DFT results

Crystal  Symmetry  System  Theory  Remark  Result
baddeleyite-type HfO2  -  Sn dopant on a Hf site next to a Ca dopant on a Hf site, charge -1, spin 1/2, about C1 symmetry, nucleus: Hf with 7 O at 2.03 to 2.28 Å, 3.84 Å from the atom with the most spin  r2SCAN on HSE06 geometries  this charge is never the stable one  integrated spin magnetization in the atom's Voronoi volume 0.001 electrons
monoclinic ZrO2  P21/c  Si on Zr's site next to Ta on Zr's site, charge 0, spin 1/2, about C1 symmetry, nucleus: Zr with 7 O at 2.04 to 2.28 Å, 3.47 Å from the atom with the most spin  r2SCAN on HSE06 geometries  this charge is never the stable one  integrated spin magnetization in the atom's Voronoi volume 0.013 electrons
4H-SiC  P6_3mc  H interstitial next to a vanadium dopant on a Si site, 4H polytype, charge -2, spin 1, on the quasi-cubic site of Si, about Cs symmetry, nucleus: Si with 4 C at 1.84 to 1.96 Å and 1 H at 1.86 Å, 2.97 Å from the atom with the most spin  HSE  -  integrated spin magnetization in the atom's Voronoi volume 0.008 electrons; s contribution to the site's PAW-sphere spin magnetisation 0.003 electrons; PAW-sphere p spin population of the atom 0.003 electrons
α-Al2O3  R-3c  Ru dopant on an Al site, charge 0, spin 1/2, about C3 symmetry, nucleus: Ru with 6 O at 2.00 to 2.03 Å, part of the defect and with the most spin  DD-PBE0 on HSE06 geometries  -  integrated spin magnetization in the atom's Voronoi volume 0.845 electrons
Si  -  Cr interstitial next to an Au substitutional, charge 0, spin 3/2, about C3v symmetry, nucleus: Si with 4 Si at 2.36 to 2.42 Å and 1 Cr at 2.75 Å, 2.75 Å from the atom with the most spin, mean of 3 alike  HSE  may be spin-contaminated; sensitive to the k-mesh  integrated spin magnetization in the atom's Voronoi volume 0.035 electrons; s contribution to the site's PAW-sphere spin magnetisation -0.001 electrons; PAW-sphere p spin population of the atom 0.002 electrons; d contribution to the site's PAW-sphere spin magnetisation 0.003 electrons
hafnon (HfSiO4)  -  Fe dopant on a Hf site, charge -2, spin 2, about D2d symmetry, nucleus: Si with 4 O at 1.60 to 1.64 Å, 3.6 Å from the atom with the most spin, mean of 4 alike  DD-PBE0 on HSE06 geometries  -  integrated spin magnetization in the atom's Voronoi volume 0.003 electrons
C  Fd-3m  Ni substitutional, charge 0, spin 1, about C3v symmetry, nucleus: C with 4 C at 1.51 to 1.55 Å, 2.61 Å from the atom with the most spin, mean of 3 alike  r2SCAN on HSE06 geometries  -  integrated spin magnetization in the atom's Voronoi volume 0.010 electrons
tetragonal rutile SnO2  -  Ru dopant on a Sn site, charge 0, spin 1, about D2h symmetry, nucleus: Sn with 6 O at 2.06 to 2.07 Å, 3.7 Å from the atom with the most spin, mean of 4 alike  HSE  -  integrated spin magnetization in the atom's Voronoi volume 0.000 electrons; s contribution to the site's PAW-sphere spin magnetisation -0.001 electrons; PAW-sphere p spin population of the atom -0.001 electrons
ordered Hf0.5Zr0.5O2  Pc  Y dopant on a Zr site next to a La dopant on a Zr site, polar orthorhombic phase, Hf and Zr in alternate (001) planes, charge -1, spin 1/2, about C1 symmetry, nucleus: Y with 8 O at 2.14 to 2.92 Å, part of the defect, 2.23 Å from the atom with the most spin  r2SCAN on HSE06 geometries  this charge is never the stable one  integrated spin magnetization in the atom's Voronoi volume -0.006 electrons
zinc-blende Si0.5Ge0.5  -  F interstitial next to a B dopant on a Si site, an ordered alloy, charge -1, spin 1/2, about C3v symmetry, nucleus: Ge with 1 F at 2.20 Å and 3 Si at 2.36 Å, with the most spin  r2SCAN on HSE06 geometries  this charge is never the stable one; probably depends on the cell's size  integrated spin magnetization in the atom's Voronoi volume 0.278 electrons
low quartz (SiO2)  -  Na interstitial next to a Zr dopant on a Si site, charge 0, spin 1/2, about C1 symmetry, nucleus: Si with 4 O at 1.58 to 1.63 Å, 3.32 Å from the atom with the most spin  DD-PBE0 on HSE06 geometries  this charge is never the stable one  integrated spin magnetization in the atom's Voronoi volume 0.001 electrons
hexagonal La2O3  P-3m1  F on O's site next to a vacancy of La, charge -3, spin 1/2, on the O site with 4 La at a mean 2.39 Å, about Cs symmetry, nucleus: La with 7 O at 2.31 to 2.72 Å, 3.96 Å from the atom with the most spin, mean of 2 alike  DD-PBE0 on HSE06 geometries  -  integrated spin magnetization in the atom's Voronoi volume 0.005 electrons
zinc-blende GaP  F-43m  P on Ga's site, charge -1, spin 1/2, about C3v symmetry, nucleus: Ga with 4 P at 2.35 to 2.36 Å, 6.93 Å from the atom with the most spin, mean of 3 alike  r2SCAN on HSE06 geometries  -  integrated spin magnetization in the atom's Voronoi volume 0.004 electrons
GaAs  -  H interstitial next to an As-on-Ga antisite, charge 0, spin 1/2, about C3v symmetry, nucleus: As with 3 Ga at 2.43 Å, 4.06 Å from the atom with the most spin  DD-PBE0 on HSE06 geometries  this charge is never the stable one  integrated spin magnetization in the atom's Voronoi volume 0.072 electrons
AlN  -  Ti dopant on an Al site next to a Si dopant on an Al site, charge +1, spin 1/2, about C1 symmetry, nucleus: Si with 4 N at 1.75 to 1.78 Å, part of the defect, 3.19 Å from the atom with the most spin  r2SCAN on HSE06 geometries  -  integrated spin magnetization in the atom's Voronoi volume 0.009 electrons